tetragonal Mn₂CoAl₃ (P4/mmm), +3% equibiaxial strain in (001); rSCAN (remark: doubtful); net magnetization 0.7 μB/atom
orthorhombic MnAu₅ (Pmmn); DFT-PBEsol; net magnetization 0.7 μB/atom
monoclinic BClBrI (P2₁/m); r2SCAN+D3(BJ); electron effective mass m* 2.08 m₀
orthorhombic Mg₃TeSe₂ (Immm), +1% equibiaxial strain in (010); DFT-PBEsol; harmonic mean of the directional hole effective masses 0.477 m₀; E_strained − E_unstrained 1.665 meV atom⁻¹; mean in-plane stress (negative in compression) 1.219 GPa
triclinic C₈H₂₈F₆N₂O₄V₂ (P1̄), pressurized to 1 GPa; r2SCAN+D3(BJ); net magnetization 0.0 μB/atom
LaPdCuZn (R3m); DFT-PBEsol; C13 55.74 GPa; C33 115.2 GPa; C44 24.48 GPa; Poisson's ratio (Voigt–Reuss–Hill average) 0.334; polycrystalline longitudinal sound velocity 3.941 km s⁻¹; transverse wave speed c_T in a polycrystalline solid 1.969 km s⁻¹
monoclinic La₅Sn₂O₁₂ (C2/m); SevenNet-0 (machine-learned potential); bulk modulus B 122 GPa
tetragonal HfPdAu (I4mm), using the HfPdCu cell parameters; DFT (LDA); DOS within ~0.2 eV of E_F 0.346 states/eV per atom; ⟨v_F⟩ 5.786 10⁵ m/s